| Compound | System | Method | Remark | Bond length averaged over the stretching bonds [Å] |
|---|---|---|---|---|
| amorphous SiO2 with a surface OH density of 4.1 nm⁻² | band of the O-H stretch of weakly hydrogen-bonded OH bonded to Si (one mode per cell) at the reacting site after the step O-H* + (O)2Hf(C5H5)(NMe2)* → (O)3Hf(C5H5)* + HNMe2 (earlier: HfCp(NMe2)3 binds at O-H and loses NMe2 as HNMe2, then the grafted group loses NMe2 as HNMe2 to another O-H), 1.5 nm² per periodic cell | DFT-PBEsol | one small patch, and a learned potential made the glass; the product may have lower forms | 0.974 |